DFT results

rock salt GaN with Sr on 4.17% of the cation sites and Ge on 4.17% of the cation sites (stress-free, one quasi-random Ga44Sr2Ge2N48 cell) was studied in GGA-PBEsol (remark: not checked against measurements), where its a equals 4.272 Å. An In atom (bonded to 6 O; to 5 O without the defect; 2.86 Å from the defect) at interstitial H (charge +1; as a hydroxyl; nearest metals Ga at 2.4 Å, Ga at 2.6 Å, Ga at 2.6 Å, In at 2.6 Å and In at 2.9 Å) in amorphous In-Ga-Zn-O (In:Ga:Zn = 3:2:1) was studied in r²SCAN (remark: such values missed their lab check, which had only other elements; a learned potential made the glass), where its ¹¹⁵In quadrupolar coupling constant C_Q equals 191 MHz and its ηQ equals 0.51. An interstitial H atom in cubic ZnTe (F-43m, #216) (charge -1, C2v symmetry, local vibrational mode: the 2nd highest of 4) was studied in r²SCAN, where its deuterium isotopic shift Δν in the harmonic approximation (D substituted for the defect H) equals -324.2 cm⁻¹ and its ratio of harmonic wavenumbers before and after replacing the H atom in the defect with deuterium equals 1.406. The reaction Si-Si + NH3 → Si-NH2 + H-Si of one molecule with one Si-Si bond in amorphous SiO_x (x = 1.75) in a supercell of composition Si40O70 (selected typical bond: 2.32 Å, target Si coordination: 3 O and 1 Si, leaving Si coordination: 2 O and 2 Si, angles to the bond at the leaving atom: 106°, 106°, 117°) was studied in r²SCAN+rVV10 (remark: this method missed its lab check on reaction energies; the glass is a bond-switching model; other bonds change too), where its G(products) − G(reactants) at 25 °C with each gas at 1 bar equals 0.66 eV, its G(products) − G(reactants) at 400 °C with each gas at 1 bar equals 1.32 eV and its G(products) − G(reactants) at 900 °C with each gas at 1 bar equals 2.16 eV. Within GGA-PBEsol, the band of the in-plane vibration of H bonded to three Ru (the lower in wavenumber of 2 such; one mode per cell) at the reacting site before the step Me* + H* → CH4 (earlier: CH4 dissociates at a bond to H) on bare (0001)-oriented Ru (1.0 nm² surface cell) (remark: not checked against measurements) is found to have a per-cell infrared absorption intensity for light polarized normal to the surface of 0.3 km/mol. oxygen vacancy near the SiO2/Si(001) interface (0.0 Å into the Si from interface 1, total charge 0, reaction: among the atoms of Si-Si + HCl, a step that breaks Si-Si and Cl-H and forms Si-H, Si-H and Si-Cl) was studied in HSE06 + transition-state theory with a kT/h prefactor (remark: one path at one site in one model; a more direct path may be much lower; not checked against measurements), where its log10(kf/s⁻¹) with zero-point energy correction at 125 °C equals -1.0, its log10(kf/s⁻¹) with zero-point energy correction at 400 °C equals 4.9, its base-10 logarithm of the reverse rate constant (s⁻¹) including zero-point energy at 125 °C equals 7.0 and its base-10 logarithm of the reverse rate constant (s⁻¹) including zero-point energy at 400 °C equals 9.6. Cu(P(CH3)3) adsorbed on Al-terminated θ-CuAl2(001) precovered with 10.9 Al per nm² (supercell area of 1.83 nm²) was studied in RPBE//rev-vdW-DF2 (remark: the same calculation in rev-vdW-DF2 missed its lab check on clean surfaces), where its reaction energy to form it from solid copper and gaseous CH4, PH3 and H2 equals 0.52 eV. Within rev-vdW-DF2, Rh(acac)(cod) adsorbed on Rh(111) precovered with 15.9 Zn per nm² (1.57 nm² cell, acac: acetylacetonate, cod: 1,5-cyclooctadiene) is found to have a length of the longest C-C bond within the adsorbed species of 1.54 Å, a Rh-O bond length of the adsorbed species of 2.05 Å, a C-O bond length of the adsorbed species of 1.28 Å and a longest rhodium-carbon bond length in the adsorbate of 2.13 Å.